First-principles data

Calculations on rhombohedral HgPb3Se3Te (space group R3m) with r²SCAN+SOC yield an energy of formation of -0.37 eV per atom.